At the DFT-r2SCAN level, Ga on Ir's site at the coherent twin boundary on (111) in Ir (Fm-3m) (remark: not checked against measurements) shows an E_seg at the site nearest the fault plane, negative for binding of -0.133 eV. According to DFT-r2SCAN, interstitial C at the I2 stacking fault on (0001) in Ti (P63/mmc) (remark: not checked against measurements; may be too low, as whole planes slid) has a minimum segregation energy over the fault sites (E_seg < 0 when bound) of -0.194 eV.